{"compound": "Al(110) slab, initially bare, with Cl surface coverage of 8.9 atoms per square nanometre", "system": "reaction HCl(g) → Cl(surface) + 1/2 H2(g), in-plane supercell area: 0.90 nm2", "method": "r2SCAN+rVV10", "remark": "this method missed its lab check; a rebuilt layer, which a real surface needn't reach", "integral reaction energy at this coverage, averaged from zero coverage [eV]": -1.51}
{"compound": "amorphous HfO2 with 1.7 Br per nm² put in place of OH, relative to a starting surface with 6.7 OH per nm²", "system": "reaction OH(surface) + HBr(g) → Br(surface) + H2O(g), in-plane supercell area: 1.20 nm2", "method": "rev-vdW-DF2//r2SCAN+rVV10", "remark": "not checked against measurements; a rebuilt layer, which a real surface needn't reach; one patch of a glass that a learned potential made", "integral reaction energy at this coverage, averaged from zero coverage [eV]": -0.54, "avg. reaction energy, initial coverage 0.8 nm⁻², final coverage as stated [eV]": -0.42}
{"compound": "reconstructed bare β-Ga2O3(010) after substitution of Cl for O (5.1 O sites per nm², 2 Cl per site)", "system": "reaction O(surface) + Cl2(g) → 2 Cl(surface) + 1/2 O2(g), in-plane supercell area: 1.37 nm2", "method": "r2SCAN+rVV10", "remark": "not checked against measurements; a rebuilt layer, which a real surface needn't reach", "integral reaction energy at this coverage, averaged from zero coverage [eV]": -1.40}
{"compound": "Mo(110) slab, initially bare, with Br surface coverage of 1.2 atoms per square nanometre", "system": "reaction HBr(g) → Br(surface) + 1/2 H2(g), in-plane supercell area: 0.84 nm2", "method": "rev-vdW-DF2//r2SCAN+rVV10", "remark": "r2SCAN+rVV10 missed its lab check", "integral reaction energy at this coverage, averaged from zero coverage [eV]": -2.38}
{"compound": "initially unpassivated, dimerized silicon (100) in the buckled p(2×2) structure, after adsorbing 10.2 fluorine atoms per nm²", "system": "reaction 1/2 F2(g) → F(surface), in-plane supercell area: 1.18 nm2", "method": "rev-vdW-DF2//r2SCAN+rVV10", "remark": "r2SCAN+rVV10 missed its lab check on metals; a rebuilt layer, which a real surface needn't reach", "integral reaction energy at this coverage, averaged from zero coverage [eV]": -4.40, "avg. reaction energy, initial coverage 8.5 nm⁻², final coverage as stated [eV]": -4.03}
{"compound": "rearranged form of amorphous InGaZnO4 with OH, after replacing 3.4 OH per nm² by F", "system": "reaction OH(surface) + 1/2 F2(g) → F(surface) + 1/2 O2(g) + 1/2 H2(g), 1.16 nm² cell", "method": "HSE06//r2SCAN+rVV10", "remark": "not checked against measurements; one patch of a glass that a learned potential made", "integral reaction energy at this coverage, averaged from zero coverage [eV]": -0.57}
{"compound": "fluorinated α-Al2O3(0001) with a bridging F coverage of 15.3 per nm², in which 1.5 O per nm² have been replaced by 2 F each", "system": "reaction O(surface) + 2 HF(g) → 2 F(surface) + H2O(g), in-plane supercell area: 1.37 nm2", "method": "RPBE//r2SCAN+rVV10", "remark": "not checked against measurements; a rebuilt layer, which a real surface needn't reach", "integral reaction energy at this coverage, averaged from zero coverage [eV]": -0.21, "avg. reaction energy, initial coverage 0.7 nm⁻², final coverage as stated [eV]": -0.17}
{"compound": "initially bare InP(110), after adsorbing 4.1 Cl per nm²", "system": "reaction Cl(g) → Cl(surface), 1.47 nm² cell", "method": "rev-vdW-DF2//r2SCAN+rVV10", "remark": "r2SCAN+rVV10 missed its lab check on metals; a rebuilt layer, which a real surface needn't reach", "integral reaction energy at this coverage, averaged from zero coverage [eV]": -3.26}
{"compound": "initially unpassivated AlN(10-10) with chlorine adsorbed to an areal density of 2.2 atoms/nm²", "system": "reaction Cl(g) → Cl(surface), in-plane supercell area: 0.93 nm2", "method": "r2SCAN+rVV10", "remark": "not checked against measurements", "integral reaction energy at this coverage, averaged from zero coverage [eV]": -3.18}
{"compound": "fluorinated monoclinic-phase ZrO2(001), 7.5 bridging F per nm², after adsorbing 3.7 HF per nm²", "system": "reaction HF(g) → HF(surface, split or whole), in-plane supercell area: 1.07 nm2", "method": "RPBE//r2SCAN+rVV10", "remark": "not checked against measurements", "integral reaction energy at this coverage, averaged from zero coverage [eV]": -0.89, "avg. reaction energy, initial coverage 1.9 nm⁻², final coverage as stated [eV]": -0.88}
{"compound": "hydroxylated rutile SnO2(110), with 4.7 terminal OH and 4.7 bridging OH per nm², after replacing 7.0 OH per nm² by F", "system": "reaction OH(surface) + 1/2 F2(g) → F(surface) + 1/2 O2(g) + 1/2 H2(g), in-plane supercell area: 1.29 nm2", "method": "RPBE//r2SCAN+rVV10", "remark": "not checked against measurements; sensitive to the slab's thickness", "integral reaction energy at this coverage, averaged from zero coverage [eV]": -0.52}
{"compound": "TiN(111), with a full layer of O in the places of the next N, after adsorbing 9.7 Cl per nm²", "system": "reaction HCl(g) → Cl(surface) + 1/2 H2(g), in-plane supercell area: 0.93 nm2", "method": "RPBE//r2SCAN+rVV10", "remark": "not checked against measurements; a rebuilt layer, which a real surface needn't reach", "integral reaction energy at this coverage, averaged from zero coverage [eV]": -0.22}
{"compound": "β-phase Si3N4(0001) with 6.0 nm⁻² NH2 and 6.0 nm⁻² NH, with 0.7 nm⁻² NH2 exchanged for Cl", "system": "reaction NH2(surface) + 1/2 Cl2(g) → Cl(surface) + 1/2 N2(g) + H2(g), in-plane supercell area: 1.50 nm2", "method": "HSE06//r2SCAN+rVV10", "remark": "not checked against measurements", "integral reaction energy at this coverage, averaged from zero coverage [eV]": -0.30}
{"compound": "initially unpassivated NiAl(110) with fluorine adsorbed to an areal density of 26.0 atoms/nm²", "system": "reaction F(g) → F(surface), in-plane supercell area: 0.92 nm2", "method": "r2SCAN+rVV10", "remark": "this method missed its lab check; a rebuilt layer, which a real surface needn't reach", "integral reaction energy at this coverage, averaged from zero coverage [eV]": -5.36}
{"compound": "Pt(111) slab, initially bare, with O surface coverage of 15.0 atoms per square nanometre", "system": "reaction H2O(g) → O(surface) + H2(g), in-plane supercell area: 0.80 nm2", "method": "rev-vdW-DF2//r2SCAN+rVV10", "remark": "r2SCAN+rVV10 missed its lab check; a rebuilt layer, which a real surface needn't reach; r2SCAN+rVV10's magnetism here may be an artefact", "integral reaction energy at this coverage, averaged from zero coverage [eV]": 1.57}
{"compound": "surface obtained by adsorbing 6.8 HCl per nm² on the bare (111) face of bixbyite-structured In2O3", "system": "reaction HCl(g) → HCl(surface, split or whole), in-plane supercell area: 1.78 nm2", "method": "RPBE//r2SCAN+rVV10", "remark": "not checked against measurements; a rebuilt layer, which a real surface needn't reach", "integral reaction energy at this coverage, averaged from zero coverage [eV]": -0.97, "avg. reaction energy, initial coverage 5.1 nm⁻², final coverage as stated [eV]": -1.01}